Within PBEsol, Cd2Mg5O7 (space group R3m) is found to have a mean atomic volume of 13.1 Å3/atom.

Within r2SCAN+SOC, Cu₂Hf₂TaZr₃ (space group #107) is found to have a mean atomic volume of 19.3 Å3/atom.